We ran transition-state theory on ωB97M-V//PBE0-D3(BJ) on the gas-phase reaction Si(NMe2)3(OtBu) → Si(NMe2)3(OH) + Me2C=CH2 (remark: not checked against measurements) and found that its log10 of the high-pressure-limit unimolecular rate constant k∞ in s⁻¹ at 200 °C is -12.5, its log10 of the high-pressure-limit unimolecular rate constant k∞ in s⁻¹ at 300 °C is -7.9 and its log10 of the high-pressure-limit unimolecular rate constant k∞ in s⁻¹ at 400 °C is -4.6.
When the gas-phase reaction SeH(NiPr2) → SeH(NHiPr) + propene is calculated with transition-state theory on CCSD(T)//PBE0-D3(BJ) (remark: not checked against measurements), the log10 of the high-pressure-limit unimolecular rate constant k∞ in s⁻¹ at 200 °C is -15.5, the log10 of the high-pressure-limit unimolecular rate constant k∞ in s⁻¹ at 300 °C is -10.4 and the log10 of the high-pressure-limit unimolecular rate constant k∞ in s⁻¹ at 400 °C is -6.8.
We ran transition-state theory on CCSD(T)//PBE0-D3(BJ) on the gas-phase reaction SbH2(SH) → SbH + H2S (remark: not checked against measurements; the products need a change of spin) and found that its log10 of the high-pressure-limit unimolecular rate constant k∞ in s⁻¹ at 200 °C is -5.4, its log10 of the high-pressure-limit unimolecular rate constant k∞ in s⁻¹ at 300 °C is -2.1 and its log10 of the high-pressure-limit unimolecular rate constant k∞ in s⁻¹ at 400 °C is 0.2.
We ran transition-state theory on r²SCAN-D4//PBE0-D3(BJ) on the gas-phase reaction SiH3(NHEt) → SiH2 + EtNH2 (remark: not checked against measurements; the saddle lies below the separated products) and found that its log10 of the high-pressure-limit unimolecular rate constant k∞ in s⁻¹ at 200 °C is -16.8, its log10 of the high-pressure-limit unimolecular rate constant k∞ in s⁻¹ at 300 °C is -11.6 and its log10 of the high-pressure-limit unimolecular rate constant k∞ in s⁻¹ at 400 °C is -7.9.
We ran transition-state theory on r²SCAN-D4//PBE0-D3(BJ) on the gas-phase reaction SeH(OEt) → SeH(OH) + C2H4 (remark: not checked against measurements) and found that its log10 of the high-pressure-limit unimolecular rate constant k∞ in s⁻¹ at 200 °C is -10.5, its log10 of the high-pressure-limit unimolecular rate constant k∞ in s⁻¹ at 300 °C is -6.3 and its log10 of the high-pressure-limit unimolecular rate constant k∞ in s⁻¹ at 400 °C is -3.3.
We ran transition-state theory on ωB97M(2)//PBE0-D3(BJ) on the gas-phase reaction SnMe3(nPr) → SnHMe3 + propene (remark: not checked against measurements) and found that its log10 of the high-pressure-limit unimolecular rate constant k∞ in s⁻¹ at 200 °C is -22.2, its log10 of the high-pressure-limit unimolecular rate constant k∞ in s⁻¹ at 300 °C is -16.0 and its log10 of the high-pressure-limit unimolecular rate constant k∞ in s⁻¹ at 400 °C is -11.6.
When the gas-phase reaction SiF3(OtBu) → SiF3(OH) + Me2C=CH2 is calculated with transition-state theory on ωB97M-V//PBE0-D3(BJ) (remark: not checked against measurements), the log10 of the high-pressure-limit unimolecular rate constant k∞ in s⁻¹ at 200 °C is -8.2, the log10 of the high-pressure-limit unimolecular rate constant k∞ in s⁻¹ at 300 °C is -4.2 and the log10 of the high-pressure-limit unimolecular rate constant k∞ in s⁻¹ at 400 °C is -1.5.
We ran transition-state theory on ωB97M(2)//PBE0-D3(BJ) on the gas-phase reaction SnH3(vinyl) → SnH2 + C2H4 (remark: not checked against measurements) and found that its log10 of the high-pressure-limit unimolecular rate constant k∞ in s⁻¹ at 200 °C is -12.9, its log10 of the high-pressure-limit unimolecular rate constant k∞ in s⁻¹ at 300 °C is -8.3 and its log10 of the high-pressure-limit unimolecular rate constant k∞ in s⁻¹ at 400 °C is -5.1.
When the gas-phase reaction ZrEtCl3 → ZrHCl3 + C2H4 is calculated with transition-state theory on CCSD(T)//PBE0-D3(BJ) (remark: not checked against measurements; the saddle lies below the separated products), the log10 of the high-pressure-limit unimolecular rate constant k∞ in s⁻¹ at 200 °C is -1.0, the log10 of the high-pressure-limit unimolecular rate constant k∞ in s⁻¹ at 300 °C is 1.4 and the log10 of the high-pressure-limit unimolecular rate constant k∞ in s⁻¹ at 400 °C is 3.1.
When the gas-phase reaction TeH(OH) → Te + H2O is calculated with transition-state theory on ωB97M-V//PBE0-D3(BJ) (remark: not checked against measurements; the products need a change of spin), the log10 of the high-pressure-limit unimolecular rate constant k∞ in s⁻¹ at 200 °C is -6.3, the log10 of the high-pressure-limit unimolecular rate constant k∞ in s⁻¹ at 300 °C is -2.9 and the log10 of the high-pressure-limit unimolecular rate constant k∞ in s⁻¹ at 400 °C is -0.5.
When the gas-phase reaction InMe2(NEtMe) → InMe2(NHMe) + C2H4 is calculated with transition-state theory on ωB97M-V//PBE0-D3(BJ) (remark: not checked against measurements), the log10 of the high-pressure-limit unimolecular rate constant k∞ in s⁻¹ at 200 °C is -16.0, the log10 of the high-pressure-limit unimolecular rate constant k∞ in s⁻¹ at 300 °C is -10.9 and the log10 of the high-pressure-limit unimolecular rate constant k∞ in s⁻¹ at 400 °C is -7.2.
We ran transition-state theory on CCSD(T)//PBE0-D3(BJ) on the gas-phase reaction GeEt4 → GeHEt3 + C2H4 (remark: not checked against measurements) and found that its log10 of the high-pressure-limit unimolecular rate constant k∞ in s⁻¹ at 200 °C is -28.6, its log10 of the high-pressure-limit unimolecular rate constant k∞ in s⁻¹ at 300 °C is -21.1 and its log10 of the high-pressure-limit unimolecular rate constant k∞ in s⁻¹ at 400 °C is -15.8.
We ran transition-state theory on CCSD(T)//PBE0-D3(BJ) on the gas-phase reaction SiH3(NMe2) → SiH4 + MeN=CH2 (remark: not checked against measurements) and found that its log10 of the high-pressure-limit unimolecular rate constant k∞ in s⁻¹ at 200 °C is -23.6, its log10 of the high-pressure-limit unimolecular rate constant k∞ in s⁻¹ at 300 °C is -17.2 and its log10 of the high-pressure-limit unimolecular rate constant k∞ in s⁻¹ at 400 °C is -12.6.
When the gas-phase reaction Nb(NtBu)(NEt2)3 → Nb(NtBu)(NHEt)(NEt2)2 + C2H4 is calculated with transition-state theory on ωB97M-V//PBE0-D3(BJ) (remark: not checked against measurements), the log10 of the high-pressure-limit unimolecular rate constant k∞ in s⁻¹ at 200 °C is -16.9, the log10 of the high-pressure-limit unimolecular rate constant k∞ in s⁻¹ at 300 °C is -11.6 and the log10 of the high-pressure-limit unimolecular rate constant k∞ in s⁻¹ at 400 °C is -7.8.
We ran transition-state theory on ωB97M-V on the gas-phase reaction Pb(OMe)2 → PbH(OMe) + HCHO (remark: not checked against measurements; the saddle lies below the separated products) and found that its log10 of the high-pressure-limit unimolecular rate constant k∞ in s⁻¹ at 200 °C is -0.9, its log10 of the high-pressure-limit unimolecular rate constant k∞ in s⁻¹ at 300 °C is 1.6 and its log10 of the high-pressure-limit unimolecular rate constant k∞ in s⁻¹ at 400 °C is 3.4.
We ran transition-state theory on ωB97M(2)//PBE0-D3(BJ) on the gas-phase reaction Si(NMe2)3(NEt2) → Si(NHEt)(NMe2)3 + C2H4 (remark: not checked against measurements) and found that its log10 of the high-pressure-limit unimolecular rate constant k∞ in s⁻¹ at 200 °C is -18.8, its log10 of the high-pressure-limit unimolecular rate constant k∞ in s⁻¹ at 300 °C is -13.2 and its log10 of the high-pressure-limit unimolecular rate constant k∞ in s⁻¹ at 400 °C is -9.3.
We ran transition-state theory on ωB97M(2)//PBE0-D3(BJ) on the gas-phase reaction Nb(NEt2)5 → NbH(NEt2)4 + EtN=CHMe (remark: not checked against measurements) and found that its log10 of the high-pressure-limit unimolecular rate constant k∞ in s⁻¹ at 200 °C is -2.6, its log10 of the high-pressure-limit unimolecular rate constant k∞ in s⁻¹ at 300 °C is 0.2 and its log10 of the high-pressure-limit unimolecular rate constant k∞ in s⁻¹ at 400 °C is 2.1.
We ran transition-state theory on PBE0-D3(BJ) on the gas-phase reaction InMe2(NEtMe) → InHMe2 + MeN=CHMe (remark: not checked against measurements) and found that its log10 of the high-pressure-limit unimolecular rate constant k∞ in s⁻¹ at 200 °C is -1.6, its log10 of the high-pressure-limit unimolecular rate constant k∞ in s⁻¹ at 300 °C is 1.0 and its log10 of the high-pressure-limit unimolecular rate constant k∞ in s⁻¹ at 400 °C is 2.8.
We ran transition-state theory on ωB97M(2)//PBE0-D3(BJ) on the gas-phase reaction La(iPr)3 → LaH(iPr)2 + propene (remark: not checked against measurements; the saddle lies below the separated products) and found that its log10 of the high-pressure-limit unimolecular rate constant k∞ in s⁻¹ at 200 °C is 5.8, its log10 of the high-pressure-limit unimolecular rate constant k∞ in s⁻¹ at 300 °C is 7.1 and its log10 of the high-pressure-limit unimolecular rate constant k∞ in s⁻¹ at 400 °C is 8.1.
When the gas-phase reaction Cd(OMe)2 → CdH(OMe) + HCHO is calculated with transition-state theory on CCSD(T)//PBE0-D3(BJ) (remark: not checked against measurements), the log10 of the high-pressure-limit unimolecular rate constant k∞ in s⁻¹ at 200 °C is -3.9, the log10 of the high-pressure-limit unimolecular rate constant k∞ in s⁻¹ at 300 °C is -0.9 and the log10 of the high-pressure-limit unimolecular rate constant k∞ in s⁻¹ at 400 °C is 1.2.
When the gas-phase reaction ZnCl(NMe2) → ZnHCl + MeN=CH2 is calculated with transition-state theory on r²SCAN-D4//PBE0-D3(BJ) (remark: not checked against measurements), the log10 of the high-pressure-limit unimolecular rate constant k∞ in s⁻¹ at 200 °C is -5.4, the log10 of the high-pressure-limit unimolecular rate constant k∞ in s⁻¹ at 300 °C is -2.1 and the log10 of the high-pressure-limit unimolecular rate constant k∞ in s⁻¹ at 400 °C is 0.3.
We ran transition-state theory on r²SCAN-D4//PBE0-D3(BJ) on the gas-phase reaction ZnCl(NHEt) → ZnCl(NH2) + C2H4 (remark: not checked against measurements) and found that its log10 of the high-pressure-limit unimolecular rate constant k∞ in s⁻¹ at 200 °C is -14.7, its log10 of the high-pressure-limit unimolecular rate constant k∞ in s⁻¹ at 300 °C is -9.8 and its log10 of the high-pressure-limit unimolecular rate constant k∞ in s⁻¹ at 400 °C is -6.4.
We ran transition-state theory on ωB97M(2)//ωB97M-V on the gas-phase reaction GeH3(iPr) → GeH4 + propene (remark: not checked against measurements) and found that its log10 of the high-pressure-limit unimolecular rate constant k∞ in s⁻¹ at 200 °C is -31.2, its log10 of the high-pressure-limit unimolecular rate constant k∞ in s⁻¹ at 300 °C is -23.4 and its log10 of the high-pressure-limit unimolecular rate constant k∞ in s⁻¹ at 400 °C is -17.9.
When the gas-phase reaction Li(NEt2) → LiH + EtN=CHMe is calculated with transition-state theory on r²SCAN-D4//PBE0-D3(BJ) (remark: not checked against measurements; the saddle lies below the separated products), the log10 of the high-pressure-limit unimolecular rate constant k∞ in s⁻¹ at 200 °C is 2.3, the log10 of the high-pressure-limit unimolecular rate constant k∞ in s⁻¹ at 300 °C is 5.1 and the log10 of the high-pressure-limit unimolecular rate constant k∞ in s⁻¹ at 400 °C is 7.0.
We ran transition-state theory on ωB97M(2)//PBE0-D3(BJ) on the gas-phase reaction GaH2(NCO) → GaH + HNCO (remark: not checked against measurements) and found that its log10 of the high-pressure-limit unimolecular rate constant k∞ in s⁻¹ at 200 °C is -14.9, its log10 of the high-pressure-limit unimolecular rate constant k∞ in s⁻¹ at 300 °C is -9.8 and its log10 of the high-pressure-limit unimolecular rate constant k∞ in s⁻¹ at 400 °C is -6.3.
We ran transition-state theory on ωB97M-V//PBE0-D3(BJ) on the gas-phase reaction SiH3(tBu) → SiH4 + Me2C=CH2 (remark: not checked against measurements) and found that its log10 of the high-pressure-limit unimolecular rate constant k∞ in s⁻¹ at 200 °C is -26.5, its log10 of the high-pressure-limit unimolecular rate constant k∞ in s⁻¹ at 300 °C is -19.5 and its log10 of the high-pressure-limit unimolecular rate constant k∞ in s⁻¹ at 400 °C is -14.6.
When the gas-phase reaction GeCl3(NHiPr) → GeHCl3 + HN=CMe2 is calculated with transition-state theory on r²SCAN-D4//PBE0-D3(BJ) (remark: not checked against measurements), the log10 of the high-pressure-limit unimolecular rate constant k∞ in s⁻¹ at 200 °C is -14.0, the log10 of the high-pressure-limit unimolecular rate constant k∞ in s⁻¹ at 300 °C is -9.3 and the log10 of the high-pressure-limit unimolecular rate constant k∞ in s⁻¹ at 400 °C is -6.0.
We ran transition-state theory on CCSD(T)//PBE0-D3(BJ) on the gas-phase reaction Sn(vinyl)Cl3 → SnHCl3 + C2H2 (remark: not checked against measurements) and found that its log10 of the high-pressure-limit unimolecular rate constant k∞ in s⁻¹ at 200 °C is -26.8, its log10 of the high-pressure-limit unimolecular rate constant k∞ in s⁻¹ at 300 °C is -19.7 and its log10 of the high-pressure-limit unimolecular rate constant k∞ in s⁻¹ at 400 °C is -14.7.
When the gas-phase reaction Al(vinyl)Cl2 → AlHCl2 + C2H2 is calculated with transition-state theory on ωB97M-V//PBE0-D3(BJ) (remark: not checked against measurements), the log10 of the high-pressure-limit unimolecular rate constant k∞ in s⁻¹ at 200 °C is -10.2, the log10 of the high-pressure-limit unimolecular rate constant k∞ in s⁻¹ at 300 °C is -6.1 and the log10 of the high-pressure-limit unimolecular rate constant k∞ in s⁻¹ at 400 °C is -3.2.
When the gas-phase reaction SbH2Cl → SbH + HCl is calculated with transition-state theory on PBE0-D3(BJ)//ωB97M-V (remark: not checked against measurements; the products need a change of spin), the log10 of the high-pressure-limit unimolecular rate constant k∞ in s⁻¹ at 200 °C is -8.6, the log10 of the high-pressure-limit unimolecular rate constant k∞ in s⁻¹ at 300 °C is -4.6 and the log10 of the high-pressure-limit unimolecular rate constant k∞ in s⁻¹ at 400 °C is -1.9.
We ran transition-state theory on PBE0-D3(BJ) on the gas-phase reaction SnH3(OtBu) → SnH3(OH) + Me2C=CH2 (remark: not checked against measurements) and found that its log10 of the high-pressure-limit unimolecular rate constant k∞ in s⁻¹ at 200 °C is -12.1, its log10 of the high-pressure-limit unimolecular rate constant k∞ in s⁻¹ at 300 °C is -7.5 and its log10 of the high-pressure-limit unimolecular rate constant k∞ in s⁻¹ at 400 °C is -4.3.
When the gas-phase reaction Y(OMe)3 → YH(OMe)2 + HCHO is calculated with transition-state theory on r²SCAN-D4//PBE0-D3(BJ) (remark: not checked against measurements; the saddle lies below the separated products), the log10 of the high-pressure-limit unimolecular rate constant k∞ in s⁻¹ at 200 °C is -12.4, the log10 of the high-pressure-limit unimolecular rate constant k∞ in s⁻¹ at 300 °C is -7.1 and the log10 of the high-pressure-limit unimolecular rate constant k∞ in s⁻¹ at 400 °C is -3.4.